DFT results

Crystal, Space group, System, Theory, Remark, Substitutional energy [eV]
Zr3SSe3Te2, P3m1, "Nb(Zr) defect (site 3 of 3), site fraction 1/12", rMS-RPBEl, doubtful: it includes the strain energy of another functional's geometry, 2.5
Ti2Co3Ge, P63/mmc, "As substituting for Ge, 1 in 6", DFT-PBEsol, -, -0.3